Crystal, Symmetry, System, Functional, Remark, Result
Rb2O, "I41/amd, tetragonal", -, HSE, -, computed Eg (direct) 0.764 eV
SnFe2, "P-3m1, trigonal", ferromagnetic configuration, MS0, doubtful: it includes the strain energy of another functional's geometry, heat of formation 0.1 eV/atom
IrSnS4, P2/m, -, r2SCAN+D3(BJ), -, density 6.317 g cm⁻³; mean nearest-neighbour distance 2.398 Å; a 5.037 Å; b lattice parameter 3.620 Å; c lattice constant 6.332 Å; angle between the a and c axes of the conventional cell 90.36 deg
Sn2InNi9, "P4/mmm, tetragonal", -, DFT-LDA, -, computed VBM–CBM gap 0.0 eV